First-principles data

We ran rev-vdW-DF2 on the reaction CH3CH2I* → C2H5* + I* on Mo(110) precovered with 10.7 F per nm² (1.12 nm² cell) (remark: this method missed its lab check on clean surfaces' barriers; the layer has a lower arrangement that the search missed; the layer rearranges into a higher form than its reference, and a lower one may exist; further bonds break past the saddle) and found that its reaction barrier measured from the adsorbed reactant is 0.22 eV and its transition-state destabilization relative to the clean surface, both energies referenced to the gas (positive = less stable) is 0.38 eV.

We ran RPBE//rev-vdW-DF2 on transfer of CH$_3$ from adsorbed Al(CH$_3$) to the Al/Ru-terminated RuAl(110) surface, leaving Al* and found that its reaction barrier measured from the adsorbed reactant is 1.21 eV.

We ran rev-vdW-DF2 on the reaction CH3CH(CH3)OH* → CH3C(CH3)OH* + H* on Rh(111) precovered with 1.9 (Cp) per nm² (1.57 nm² cell) (remark: this method missed its lab check on clean surfaces' barriers) and found that its reaction barrier measured from the adsorbed reactant is 0.79 eV.

We ran RPBE//rev-vdW-DF2 on the splitting of surface-bound SiH$_3$CH$_3$ into adsorbed SiH$_2$CH$_3$ and one hydrogen adatom on the silicon-terminated (112) face of tetragonal WSi$_2$ precovered with 8.0 chlorine atoms per square nanometer (1.24 nm² cell) (remark: the surface itself rearranges; the layer rearranges into a lower form than its reference; the layer has a lower arrangement that the search missed; counts from the reactant's rearranged layer; the top may be too high, as its layer is in a higher form than the reactant's; may include a further rebuilding of the surface; the reactant is unbound in this method, so this means little) and found that its reaction barrier measured from the adsorbed reactant is 2.64 eV.

We ran rev-vdW-DF2 on CH$_3$CCHCCH$_3$(ads) → CH$_3$CCHCCH$_2$(ads) + H(ads) on Al-terminated Ni$_2$Al$_3$(10$\bar{1}$1) (remark: this method missed its lab check) and found that its reaction barrier measured from the adsorbed reactant is 1.08 eV.

When the reaction Sc(Me-amd)Cp2* → ScCp2* + Me-amd* on Al/Sc-terminated Al3Sc(111) precovered with 2.5 CH3CH(CH2)CH3 per nm² (2.03 nm² cell, Me-amd: N,N'-dimethylacetamidinate) is calculated with rev-vdW-DF2 (remark: this method missed its lab check on clean surfaces' barriers; the barrier may be far too high, as the path may not begin at the reactant's lowest pose), the reaction barrier measured from the adsorbed reactant is 2.41 eV and the saddle-point energy with respect to the gaseous reactant is 1.04 eV.

We ran optB88-vdW//rev-vdW-DF2 on decomposition of adsorbed CHCHCCHCH to adsorbed CHCHCCH and adsorbed CH on the Ir(100) surface (remark: the same calculation in rev-vdW-DF2 missed its lab check) and found that its reaction barrier measured from the adsorbed reactant is 1.44 eV.

When the reaction HI* → H* + I* on Ru(0001) precovered with 1.3 hfac per nm² (1.59 nm² cell, hfac: hexafluoroacetylacetonate) is calculated with rev-vdW-DF2 (remark: this method missed its lab check on clean surfaces' barriers; the saddle is mainly another motion than the bond's breaking), the reaction barrier measured from the adsorbed reactant is 0.07 eV and the E$_{TS}$ − E(separately adsorbed products) is 2.25 eV.

When bond scission RuF₅* → RuF₄* + F* on Ru/Si-terminated CsCl-structure RuSi(110) bearing 7.2 coadsorbed CH₃ per nm² (in-plane cell area 0.97 nm²) is calculated with r²SCAN+rVV10//rev-vdW-DF2 (remark: the same calculation in rev-vdW-DF2 missed its lab check on clean surfaces' barriers; the surface itself rearranges; the layer rearranges into a higher form than its reference, and a lower one may exist; the saddle has no imaginary mode on a rigid slab; the saddle is mainly another motion than the bond's breaking), the reaction barrier measured from the adsorbed reactant is 0.51 eV.

When the reaction Ni(tmeda)Cl2* → Ni(tmeda)Cl* + Cl* on Al/Ni-terminated NiAl(110) precovered with 21.9 Ni per nm² (1.64 nm² cell, tmeda: tetramethylethylenediamine) is calculated with optB88-vdW//rev-vdW-DF2 (remark: the same calculation in rev-vdW-DF2 missed its lab check on clean surfaces' barriers; the program warned about an electronic state; an adsorbed state may be short-lived; further bonds break past the saddle), the reaction barrier measured from the adsorbed reactant is 0.06 eV.

We ran r²SCAN+rVV10//rev-vdW-DF2 on the reaction Al(CH3)Cl* → Al(CH3)* + Cl* on Al/Cu-terminated θ-CuAl2(101) (remark: the same calculation in rev-vdW-DF2 missed its lab check) and found that its reaction barrier measured from the adsorbed reactant is 0.22 eV.

When the CHNH* → HCN* + H* step on a η2-CuAl(001) slab with Al/Cu termination, Miller indices referred to axes b < c < a is calculated with r²SCAN+rVV10//rev-vdW-DF2 (remark: the same calculation in rev-vdW-DF2 missed its lab check), the reaction barrier measured from the adsorbed reactant is 1.88 eV.